Sr₃Si₂As₄ [C2/c, #15]
functional: r2SCAN+rVV10 with HSE06 band edges
p-type doping limit above the VBM: -0.31 eV
n-type pinning energy below the conduction band minimum: -0.58 eV